DFT results

ordered Zn<sub>0.2</sub>Cd<sub>0.8</sub>S<sub>0.4</sub>Se<sub>0.6</sub> in R3m, rhombohedral (+2% (0001) biaxial strain) was studied in PET-OMAD-S (machine-learned potential), where its strain energy equals 5.630 meV per atom and its mean in-plane stress (negative in compression) equals 1.714 GPa. Within PET-OMat-S (machine-learned potential), Hf2WIn in P4/mmm is found to have a bulk modulus K of 121 GPa. Within rev-vdW-DF2, AgCsC<sub>2</sub> in P4/mmm, tetragonal is found to have a softest optical mode frequency at q = 0 (negative if unstable) of 31.81 cm-1. Within GGA-PBEsol, Mg2La3ScZr2O2 in Fmmm is found to have a S-wave velocity of the polycrystalline material of 2.734 km/s and a Debye temperature from elastic constants of 326.1 K.